Calculations on CH3CH2I* → CH3CHI* + H* on Ru(0001) precovered with 9.8 CO/nm² (cell cross-section 1.02 nm^2) with optB88-vdW//rev-vdW-DF2 (remark: the same calculation in rev-vdW-DF2 missed its lab check on clean surfaces' barriers; any barrier to entering the layer is left out; further bonds break past the saddle) yield an E_a,app (from the gas-phase reactant) of -0.05 eV.